Task: estimate the r2SCAN result for interstitial Na in amorphous Ta36Si14N50 (starting positions at the largest voids, after relaxation, mean over sites) (remark: this method missed its lab check; a learned potential made the glass; the glass settled further at some sites; an estimate, as the glass settled further at some sites; other atoms move most in some hops; single hops understate the barrier to diffusion).
Answer: dissolution energy at the saddle point of the lowest-barrier hop, relative to bulk Na 2.23 eV

Task: estimate the RPBE on r²SCAN geometries result for interstitial Au in amorphous Ru50Ti50 (starting positions at the largest voids, after relaxation, mean over sites) (remark: not checked against measurements; a learned potential made the glass; other atoms move most in some hops).
Answer: dissolution energy at the saddle point of the lowest-barrier hop, relative to bulk Au 1.15 eV